DFT results

According to HISS, a (100)-cut slab of Co2PtSi2 (≈13-Å-thick layer with the outermost Co substituted by Ni, indices in the ordered crystal's lattice basis) has a work function of 5.30 eV.
According to HSE06, tetragonal TaNbMoMn (110) (No. 99) (film thickness 6.6 Å) (remark: doubtful: the cells may be in different spin or electronic states, so their differences needn't come from the stated change) has a work function of 4.68 eV.
According to optB88-vdW, an isolated sheet of monoclinic Hf2TiSe4Te2 (No. 8) (2-layer-thick film) (remark: doubtful) has a work function of 5.18 eV.
According to HSE06, orthorhombic Ca2Pt2Ge (100) (No. 43) (film thickness 9.7 Å) has a work function of 3.48 eV.